Zr4BN [Imma], neutral B monovacancy (V_B) / r²SCAN / change of the net moment by a vacancy: 0.00 μB
ScTiN [R-3m], neutral N monovacancy (V_N) / r²SCAN / change of the net moment by a vacancy: 0.00 μB
Mo3Co2AsN [Fd-3m], neutral N monovacancy (V_N) / r²SCAN / change of the net moment by a vacancy: 0.34 μB
Ba5In3HfTa3O18 [P-1], neutral In monovacancy (V_In) / r²SCAN / change of the net moment by a vacancy: 1 μB
Bi2NiO4 [P4_2/mbc], neutral Bi monovacancy (V_Bi) / r²SCAN / change of the net moment by a vacancy: 1 μB
bismuth oxysulfide (Bi2O2S) [Pnnm], neutral Bi monovacancy (V_Bi) / r²SCAN / change of the net moment by a vacancy: 1 μB
KHf2N3 [P-3m1], neutral N vacancy / r²SCAN / change of the net moment by a vacancy: 0.00 μB
ScAsS [Cmce], neutral Sc vacancy / r²SCAN / change of the net moment by a vacancy: 0.00 μB
BeCo3Al8O16 [P63mc], neutral O vacancy / r2SCAN+U / change of the net moment by a vacancy: 0.00 μB
Ta2Fe3Co4Pd9 [P4/mmm], neutral Co monovacancy (V_Co) / r²SCAN / change of the net moment by a vacancy: -2.37 μB
Bi2ThO4S [P2/m], neutral Bi vacancy / r²SCAN (remark: unsure) / change of the net moment by a vacancy: 0.00 μB
Lu3HfV4O12 [P2_1/m], neutral O monovacancy (v_O) / r²SCAN / change of the net moment by a vacancy: 0.21 μB
TiVC2 [R-3m], neutral vanadium monovacancy (v_V) / r²SCAN / change of the net moment by a vacancy: 0.00 μB
MoSi2N4 [P6_3/mmc], neutral N monovacancy (V_N) / r²SCAN / change of the net moment by a vacancy: 1 μB
thallium gallium telluride (TlGaTe2) [I4/mcm], neutral Ga monovacancy (V_Ga) / r2SCAN+rVV10 / change of the net moment by a vacancy: 0.00 μB
Ca3InP3 [Pnma], neutral In vacancy / r²SCAN (remark: unsure) / change of the net moment by a vacancy: 0.00 μB
Y5Ag2Sb2 [Cmce], neutral Sb vacancy / r2SCAN+rVV10 / change of the net moment by a vacancy: -1.11 μB
Cs3NaSe [Pm-3m], neutral Cs monovacancy (V_Cs) / r2SCAN+rVV10 / change of the net moment by a vacancy: 0.97 μB
MnGaN2 [I-42d], neutral Ga monovacancy (V_Ga) / r²SCAN / change of the net moment by a vacancy: 0.05 μB
MnPt12Sn3 [P4/mmm], neutral Sn vacancy / r²SCAN / change of the net moment by a vacancy: -0.10 μB
LiIn4Al3As6Te2 [P-4m2], neutral Te monovacancy (V_Te) / r2SCAN+rVV10 / change of the net moment by a vacancy: 0.00 μB
KPb2BiSe2S2 [R-3m], neutral Pb monovacancy (V_Pb) / r2SCAN+rVV10 / change of the net moment by a vacancy: 0.00 μB
Ca3Cd2As2Se2 [R-3m], neutral Se monovacancy (V_Se) / r2SCAN+rVV10 / change of the net moment by a vacancy: 0.00 μB
Rb13Ag2P5 [P-3m1], neutral Ag monovacancy (V_Ag) / r2SCAN+rVV10 / change of the net moment by a vacancy: 1 μB
Ba7PoS6 [R-3], neutral S monovacancy (V_S) / r2SCAN+rVV10 / change of the net moment by a vacancy: 1 μB
Sc3GaO6 [R-3], neutral O monovacancy (V_O) / r²SCAN / change of the net moment by a vacancy: 0.00 μB
LiBe2GaSe4 [I-4], neutral Ga vacancy / r²SCAN / change of the net moment by a vacancy: 1 μB
Hf2Ni2InSb [I-42d], neutral Ni vacancy / r²SCAN / change of the net moment by a vacancy: 0.00 μB
Zn5Te4Se [P3m1], neutral Te monovacancy (V_Te) / r2SCAN+rVV10 / change of the net moment by a vacancy: 0.00 μB
PdCu2Be6 [Imma], neutral Cu vacancy / r2SCAN+rVV10 / change of the net moment by a vacancy: 0.00 μB
GeSi7C8 [R3m], neutral Si monovacancy (V_Si) / r²SCAN / change of the net moment by a vacancy: 0.93 μB
AgIn3TeSe4 [P1], neutral Ag monovacancy (V_Ag) / r2SCAN+rVV10 / change of the net moment by a vacancy: 1 μB